Computed values

[B3LYP-D4/C-PCM] intermediate 2 of the aqueous Zr(OH)2F-OZr(OH)3 + H3PO4 reaction (Zr-O bond breaking, cluster model of ZrO2), 3 further explicit waters, etchant at 1 mol/L, a path on which the metal first binds the new group; at this point: with the bond whole and a new group other than water on the metal: Zr-O bond distance (bond to the leaving group) = 2.206 Å